| compound | space group | case | method | remark | mean electron mass [m_e] |
|---|---|---|---|---|---|
| orthorhombic Cu3NbTe2S2 | Cmm2 | constrained to the Cu3NbSe2S2 lattice | PBEsol | doubtful | 0.95 |
| cubic perovskite LN | - | - | BLYP | doubtful: the differences between the cells may be largely numerical noise or rounding | 0.40 |
| LaGaO3 | Imma | - | PBE | - | 0.41 |
| trigonal lead tin carbide (PbSn5C6) | P3m1 | - | PBEsol | - | 0.05 |
| trigonal hafnium titanium tin oxide (HfTiSn2O8) | P3m1 | ε_[0001] = +1%, uniaxial | PBE | doubtful | 2.53 |
| tetragonal lead hafnium titanium oxide (Pb2HfTiO6) | P4mm | - | PBE | doubtful | 1.01 |
| H2ZnSO5 | P-1 | -3.6% biaxial strain in the (100) plane, other dimensions held | r2SCAN | - | 0.49 |
| WMoSe4 | - | sheet | PBE | doubtful | 0.67 |